DFT results

bare monoclinic ZrO2(-111), ordered monolayer of the phosphonic acid C12H11O3P (R-PO(OH)2 → RPO3H* + H*, R = biphenyl-4-yl, H* on a surface anion), 2.25 molecules per nm², 1 per cell by rev-vdW-DF2 (remark: this kind of calculation missed its lab check; protons moved, so the layer isn't quite the equation's product) → monolayer thickness (from the uncoated surface's top atom to the molecules', not counting H) 10.2 Å
Zn2SnO4 (P4122) with W at 3.1×10²¹ cm⁻³ on 25% of Sn sites, neutral dopants arranged periodically, cell fixed to the undoped r2SCAN cell by r2SCAN (remark: the same calculation in HSE06 missed its lab check; dopant states pin the Fermi level, so the carrier count is an estimate) → change from spin-orbit coupling in the optical effective mass (undoped host with as many electrons in rigid bands) 0.0 %
tetragonal strontium titanate, gold at the titanium position (Au_{Ti}), total spin moment of 1 μB in the -2 charge state and 0 μB in the -3 charge state by HSE06 (remark: one charge is never the lowest (negative U); one vibration describes it poorly; depends on the cell's size; may include a distortion of the host itself; such barriers missed their lab check, and real ones can be far lower) → classical capture barrier from the configuration-coordinate curves (electron capture at charge -2) 0.29 eV, Marcus capture barrier (electron capture at charge -2) 0.05 eV, classical capture barrier from the configuration-coordinate curves (hole capture at charge -3) 0.30 eV, Marcus capture barrier (hole capture at charge -3) 0.06 eV
TaCl5/bixbyite-In2O3(111) (clean surface), molecularly adsorbed at 0.56 per nm² by rev-vdW-DF2//r2SCAN+rVV10 (remark: not checked against measurements; partly dissociated, with a bond stretched by over 18%; at best metastable, as a reacted form is lower in r2SCAN+rVV10) → adsorption energy (negative if bound) -2.52 eV
Ni3Al (Pm-3m), Br trapped at a vacancy of Al, Br next to 12 Ni, including the vacancy's formation, Br taken from HBr with release of H2, removed Al referred to the pure element by RPBE on rescaled r2SCAN geometries (remark: not checked against measurements; run without spin, though r2SCAN would give the crystal moments) → solution energy (without zero-point energy) 4.75 eV, solution energy (with zero-point energy from r2SCAN) 4.74 eV
1T-hafnium disulfide, sodium at the hafnium position (Na_{Hf}) by DD-RSH-CAM → transition level above valence band (+1/-3) 0.68 eV, transition level below conduction band (+1/-3) 1.38 eV
amorphous indium-zinc oxide (5:1 In:Zn), In atom (bonded to 5 O; 3.22 Å from the defect) at an O vacancy holding one H (charge +1; as H on metal; the missing O was bonded to 2 In and 1 Zn; nearest metals Zn at 1.9 Å, In at 2.2 Å, In at 2.6 Å, Zn at 2.7 Å and In at 3.3 Å) by r2SCAN (remark: not checked against measurements; a learned potential made the glass; includes a lasting rearrangement of the glass; without the cell's charged background, about 0.2 eV higher per unit of positive charge; with the core hole its sign may differ) → initial-state In 1s binding-energy shift (relative to its element's mean in the defect-free film) 0.15 eV, initial-state In 1s binding-energy shift (relative to the same atom without the defect) -0.21 eV
Rh(100) slab, initially bare, with H surface coverage of 10.5 atoms per square nanometre, surface area of 1.15 nm² per cell by r2SCAN+rVV10 (remark: its electronic state is in doubt; r2SCAN+rVV10's magnetism here may be an artefact) → mean Bader charge (added H bonded to 2 Rh) -0.15 e, mean H-Rh bond length (added H bonded to 2 Rh) 1.751 Å
O-vacancy hopping along the (101) twin boundary in monoclinic HfO2, with charge 0 by HSE06 (remark: the same calculation in r2SCAN missed its lab check; not relaxed in its magnetic state; a lower path may exist) → migration barrier (along [010]) 3.03 eV, migration barrier in the easiest direction minus the bulk's 0.94 eV, migration barrier in the easiest direction minus the bulk's, plus the segregation energy 0.11 eV
second transition state in the aqueous oxidation of the Si-Si bond of Si(SiH3)F2-SiH3 (a cluster model of silicon) by H2O2, 4 further explicit waters, etchant at 1 mol/L, multistep oxidation; at this point: Si-O forms, Si-Si breaks, O-O breaks and H transfer by B3LYP-D4/C-PCM → Si-Si distance (bond to the leaving group) 2.454 Å, magnitude of the imaginary frequency 356 cm-1
NH2/NH-terminated β-Si3N4(0001) (6.0 NH2 nm⁻², 6.0 NH nm⁻²), band of the N-H stretch of hydrogen-bonded NH2 bonded to Hf and Si (the higher in wavenumber of 2 such; one mode per cell) at the reacting site after the step N-HfCl(NH2)2* + NH3 → N-Hf(NH2)3* + HCl (earlier: HfCl4 binds at N-H and loses Cl as HCl, then NH3 replaces the grafted group's Cl with NH2, releasing HCl (twice)), in-plane cell area of 1.5 nm² by PBEsol (remark: not checked against measurements; the product may have lower forms) → infrared intensity (per cell, field normal to the surface) 17 km/mol
3C-SiC (F-43m), Mo on Si's site, 3C polytype, charge 0, spin 1, about Td symmetry, nucleus: C with 4 Si at 1.89 Å, 3.62 Å from the atom with the most spin, mean of 12 alike by r2SCAN on HSE06 geometries (remark: in a test radical the isotropic part was over 25% off the all-electron value) → isotropic ¹³C hyperfine coupling a -0.26 MHz, axial ¹³C hyperfine coupling b (A∥ = a + 2b) 0.37 MHz
bare Au(111), ordered monolayer of the phosphonic acid C11H23O3P (R-PO(OH)2 → RPO3H* + ½ H2, R = undec-10-enyl), 3.92 molecules per nm², 2 per cell by rev-vdW-DF2 (remark: without the herringbone reconstruction) → number of gauche bonds in the tails 0 per cell, mean number of bonds to the surface 2 per molecule, mean bond length from the molecule's O to the surface's Au 2.30 Å
alpha-quartz SiO2 (P3221), Zr on Si's site next to Zr on Si's site, net spin 0 μB at charge 0 and 1 μB at charge -1, in a metastable form at charge 0 by r2SCAN (remark: the same atoms are lower as another defect; the pair isn't bound at some charges) → mass-weighted displacement ΔQ between the charge states (0/-1) 4.94 amu^½ Å, largest displacement of an atom between the charge states (0/-1) 0.52 Å
cubic SrTiO3 (Pm-3m) containing 1.0×10²¹ cm⁻³ substitutional Y on Sr sites (6.25% site fraction), neutral dopants on a regular lattice, r2SCAN cell of the dopant-free crystal, SOC off by TASK on r2SCAN geometries (remark: the same calculation in HSE06 missed its lab check; forms that distort the whole host were lower) → optical effective mass (undoped host with as many electrons in rigid bands) 0.761 m_e, unscreened plasma energy (undoped host with as many electrons in rigid bands) 1.38 eV
an As dangling bond (backed by two Ga and one In) near the interface of Al2O3 on In0.5Ga0.5As(110), 1.0 Å into the In0.5Ga0.5As from interface 1, the upper (110) face of In0.5Ga0.5As against Al2O3, total charge 0, reaction: As• + NH3 → As-NH2 + H by r2SCAN+rVV10 (remark: one path at one site in one model; the released atom ends up bonded, not free; an end point may not be fully relaxed; more than one step, with one saddle converged; not checked against measurements) → reverse barrier 0.83 eV